First-principles data

We ran r2SCAN on YBaS2 (Fd-3m) and found that its heat of formation is -2.3 eV per atom. We ran r2SCAN on AuSrSi (I-4m2) and found that its heat of formation is -0.7 eV per atom. We ran r2SCAN+rVV10 on BaBiO2Br (P4/nmm) and found that its heat of formation is -2.0 eV per atom. We ran r2SCAN+rVV10 on Ga3CuLa2Ba2 (Pmm2) and found that its heat of formation is -0.4 eV per atom. When SnPbAu (P63mc) is calculated with r2SCAN+rVV10, the heat of formation is 0.0 eV per atom. We ran r2SCAN+rVV10 on AgTe2I (P21/c) and found that its heat of formation is -0.1 eV per atom. When TbNi2B6 (Immm) is calculated with r2SCAN, the heat of formation is -0.4 eV per atom. We ran PBE on AlZrTe (Cmcm) and found that its heat of formation is -0.6 eV per atom. When AlGa6ScO12 (R3) is calculated with r2SCAN, the heat of formation is -2.4 eV per atom. We ran r2SCAN on NiTbGe (Pnma) and found that its heat of formation is -0.8 eV per atom. When Cs2Ag2SnS4 (Pccm) is calculated with r2SCAN, the heat of formation is -0.8 eV per atom. We ran PBE on Cu2Ba (P6/mmm) and found that its heat of formation is 0.0 eV per atom.